DFT (r2SCAN) predicts that the recoil ejection of F from the surface of initially bare Al(110), then modified (added F: 17.8 per nm²) (kick along the outward normal to the F atom, which has 2 F-Al bonds to the surface and is outermost, 0.90 nm² cell at 0 K) has a ⟨d(F-Al)⟩ to the surface before the kick of 1.82 Å, a Bader charge on the kicked F atom before the kick of -0.85 e and an average QTAIM charge of the Al atoms directly bonded to it before the impulse of 2.56 e.